Calculated properties

Task: estimate the r²SCAN result for Al4PdCo3 (P4/mmm).
Answer: Pd-site V_zz 1.41 ×10²¹ V/m², palladium electric field gradient (EFG) asymmetry parameter 0.82, abs(C_Q) for Pd 22.6 MHz and highest NQR transition frequency for Pd 6.14 MHz

Q: What does r2SCAN+rVV10 give for C11H12N2O4S (P-1)?
A: The volume is 9 Å3/atom.

Task: estimate the r2SCAN+rVV10 result for C6H9IS3 (P-1).
Answer: elastic stiffness constant C45 0.1 GPa, elastic stiffness constant C46 -2.2 GPa and elastic stiffness constant C56 -0.6 GPa

Q: What does r²SCAN give for YCuZn2 (Cmcm)?
A: The Zn-site V_zz is -2.89 ×10²¹ V/m², the zinc electric field gradient (EFG) asymmetry parameter is 0.96, the abs(C_Q) for Zn is 8.52 MHz and the highest NQR transition frequency for Zn is 2.27 MHz.

Q: What does r2SCAN+rVV10 give for C14H8Cl2N4 (P21/c)?
A: The average Bader charge of C is 0.16 e, the average Bader charge of H is 0.08 e, the average Bader charge of N is -0.60 e and the average Bader charge of Cl is -0.24 e.

Task: estimate the r2SCAN+rVV10 result for AgYCaSe3 (P21/m).
Answer: b-axis hole effective mass 0.30 m_0, m_h at 6° to the (100) plane normal 2.0 m_0 and effective mass of holes at 6° to the c-axis 15 m_0

Q: What does r²SCAN give for Pt2PdRh (P4/mmm)?
A: The net magnetization is 0.42 T and the spin polarization P at the Fermi energy is 11 %.

Task: estimate the r²SCAN result for Pt2Zr (I4/mmm).
Answer: Fermi-level DOS projected onto Zr 4d orbitals (per eV per Zr atom) 0.74 and Fermi-level DOS projected onto Pt 5d orbitals (per eV per Pt atom) 0.18

Q: What does r2SCAN+U give for PaCu2F8 (Fmm2)?
A: The per-atom electron population of the occupied F(2p) states is 5.5 and the occupied F 2p band center relative to the valence band maximum is -5.69 eV.

Q: What does r²SCAN give for SmPm2CeN4 (P2/m)?
A: The atomic moment of Ce leaving out the 4f moments on Pm and Sm is 0.42 μ_B.

Task: estimate the r²SCAN result for Al9Ir3Sc2 (C2/c).
Answer: E_form -0.9 eV per atom

Q: What does r2SCAN+rVV10 give for Cs2RuBr5Cl (I4mm)?
A: The calculated energy gap is 0.3 eV.

Q: What does r²SCAN give for Pt5Cr (Cmmm)?
A: The volume is 15 Å3/atom.

Task: estimate the r2SCAN shifted to the HSE06 gap result for WAl2Sr3O9 (P-3m1).
Answer: direct optical absorption onset E_onset at 1 μm⁻¹ 3.80 eV, calculated absorption onset relative to the band gap 0.30 eV, direct optical absorption onset E_onset at 10 μm⁻¹ 4.76 eV, direct optical absorption coefficient α at λ = 589 nm 0.00 per μm and ideal solar cell efficiency for a 0.5 μm thick absorber with direct absorption only 0.3 %

Task: estimate the r²SCAN result for IrTiP (P21/m).
Answer: Fermi-level DOS projected onto Ti 3d orbitals (per eV per Ti atom) 0.72, Fermi-level DOS projected onto Ir 5d orbitals (per eV per Ir atom) 0.21 and Fermi-level DOS projected onto P 3p orbitals (per eV per P atom) 0.051

Task: estimate the r2SCAN+rVV10 shifted to the HSE06 gap result for AgCuBa2Sb2 (P-6m2).
Answer: calculated absorption onset relative to the band gap 0.74 eV, direct optical absorption onset E_onset at 10 μm⁻¹ 1.73 eV, direct optical absorption coefficient α at λ = 589 nm 41 per μm and ideal solar cell efficiency for a 0.5 μm thick absorber with direct absorption only 6.7 %